{"compound": "cubic SrCl2", "system": "+2.4% biaxial strain in the (111) plane", "measured": "unstrained SrCl2 (Fm-3m): band gap 7.5 eV", "method": "LDA+SOC", "calculated direct gap Eg,dir [eV]": 5.037}